When GaAl(10-10) in R-3m (10.0-Å-thick slab) is calculated with PBE, the work function Φ is 4.10 eV.
We ran PBE+D3(BJ) on Ga6Te2SSe3 in P321 and found that its E_f is -0.50 eV per atom.
We ran SevenNet-l3i5 (machine-learned potential) on K4Pb2P2BrCl in Immm (remark: doubtful: it relaxed to a cell whose proportions differ from the given one's by over 8%) and found that its transverse acoustic velocity v_T in polycrystalline form is 1.597 km s⁻¹ and its elastic Debye temperature θ_D is 161.9 K.
When PtAuIn4(11-20) in R-3m (7.0-Å-thick slab) is calculated with r²SCAN, the calculated energy band gap is 0.00 eV.
When a free-standing 2D crystal of Bi2Te2S in R-3m (2 layers thick) is calculated with PBE+D3(BJ), the lowest optical phonon frequency at Γ (imaginary shown as negative) is 15.70 1/cm.
When BaSrF4 in R-3m is calculated with LDA (VWN), the calculated smallest direct gap is 6.231 eV.
We ran PBE on Ta3Nb3S4O4 in Pm (remark: doubtful: the cell and its end members may not have kept one structure) and found that its ΔH_mix relative to Nb3S2O2 (Pm) and Ta3S2O2 (Pm) is 2.667 meV per atom.
When ScInN2 in P3m1 is calculated with PBEsol, the lattice parameter a is 3.242 Å and the unit cell dimension c is 15.66 Å.
When NaLiSi4N6 in Cm is calculated with optB88-vdW, the E_f is -1.35 eV per atom.
When MgCdSe2(110) in I-42d (4.2-Å-thick slab) is calculated with PBEsol, the ionization potential is 6.09 eV.
When the (10-10) surface of Cd3Se2Te in P63mc (11.4 Å film) is calculated with PBE+D3(BJ) (remark: doubtful: it includes the strain energy of another functional's geometry), the surface formation energy is 0.35 J m-2.
When a neutral aluminum antisite on the gallium site (Al_Ga) in In2GaAlN4 in I-4 (supercell size: 32 atoms) is calculated with HSE06@PBE, the calculated largest energy gap near the Fermi level is 1.947 eV and the calculated gap between the highest occupied and lowest unoccupied levels is 1.947 eV.